Q: What does VASP (PBEsol) give for GaAs:Be (N_Be = 10^19.5 cm⁻³, T<sub>growth</sub> = 480 °C, anion share = 0.5) (remark: an upper limit)?
A: The log₁₀ of the concentration of compensating charges in cm⁻³ is 12.

Q: What does HSE06+D3 give for HgSeSO7 [Pc]?
A: The magnetic moment per atom is 0.00 μB per atom.

Q: What does r²SCAN+rVV10 give for ZrCl2F2 [I4/mmm]?
A: The density is 2.75 g cm⁻³ and the cohesive energy (E<sub>coh</sub>) is 5.10 eV atom⁻¹.

Task: estimate the r2SCAN result for rhombohedral Ta<sub>4</sub>ZrB<sub>10</sub> [R-3m, no. 166].
Answer: density 10.66 g cm⁻³, energy relative to competing phases 28 meV/atom, cohesive energy (E<sub>coh</sub>) 7.41 eV atom⁻¹ and DOS at E<sub>F</sub> 0.18 per eV per atom

Task: estimate the PBEsol Born-Oppenheimer dynamics result for the Hg recoil in GaP under −1.72% strain.
Answer: threshold displacement energy (TDE) 6.77 eV

Task: estimate the HSE06 result for trigonal PtZn<sub>2</sub>Cl<sub>8</sub> [P-3, no. 147].
Answer: computed minimum direct energy gap 1.63 eV

Q: What does our DFT code (r²SCAN) give for CuAlO2 with 50% CuGaO2, doped with 10^20.14 cm⁻³ Mg, grown at 950 °C with anion share 0.8 and copper share 1 and 10^−2 bar of hydrogen, annealed at 600 °C (remark: hydrogen from H2 or its compound with the anion, whichever gives it the lower chemical potential; in holes, at the solubility limit)?
A: The common logarithm of the doping limit per cubic centimetre is 20.99.

Task: estimate the VASP (PBEsol with hybrid band edges) result for MoTe<sub>2</sub>:Ta (N_Ta = 10^18.5 cm⁻³, T<sub>growth</sub> = 475 °C, anion share = 0.6) (remark: an upper limit).
Answer: log₁₀ of the concentration of compensating charges in cm⁻³ 12

Q: What does PBE give for cubic AgPt<sub>7</sub> [Fm-3m, no. 225]?
A: The heat of formation is 0.00 eV atom⁻¹.

Task: estimate the r2SCAN result for the (10-12) face of hexagonal TaScN<sub>2</sub> [P6<sub>3</sub>/mmc, no. 194].
Answer: γ<sub>surf</sub> 2.51 J/m²

Task: estimate the PBE result for orthorhombic InPt<sub>2</sub>Sr<sub>2</sub> [Immm, no. 71].
Answer: magnetic moment per atom 0.00 μB per atom

As measured, LiBO2 (phase not stated) has a density of 2.18 g/cm³ (298 K, monoclinic).
Task: estimate the r2SCAN result for LiBO2 [Pna21].
Answer: density 2.88 g cm⁻³, energy relative to competing phases -27 meV/atom and cohesive energy (E<sub>coh</sub>) 5.93 eV atom⁻¹

Q: What does VASP (PBE) give for NbN on 1.4 nm HfO2 and 0.7 nm SiO2, cap plane with 1 Sc, oxygen plane with 3 N, contact plane with 4 W, second plane with 4 C?
A: The threshold voltage is 0.295 V, the log₁₀ of the gate current density J<sub>g</sub> is -2.04 A/cm², the sheet carrier concentration in the channel is 6.58 10¹²/cm² and the effective workfunction is 4.49 eV.

Task: estimate the VASP (LDA) result for the Tl recoil in GaP under +1% strain.
Answer: electron threshold energy for knock-on displacement 730 keV, FP formation energy 6.32 eV, barrier height for the return path 0.0760 eV and relaxation volume per defect pair -0.350 Å³

Task: estimate the VASP (PBE-D3) result for SiO<sub>2</sub> zeolite TON at 270 K and 1 bar (pure Kr).
Answer: diffusion barrier 0.784 RT and log10 of the Henry coefficient K<sub>H</sub> in mol/(kg bar) 1.28

Task: estimate the HSE06 result for orthorhombic VNbRb<sub>2</sub>O<sub>6</sub> [Pmc2<sub>1</sub>, no. 26].
Answer: computed minimum direct energy gap 4.92 eV